CuCrSe2 [R3m] by HSE12 -> magnetic moment per atom 0.8 Bohr magnetons per atom